- GaAgPtPd in I4/mmm, No. 139, +2% biaxial (001) strain at constant perpendicular cell length: r2SCAN+D3(BJ)+SOC calculated bandgap 0.00 eV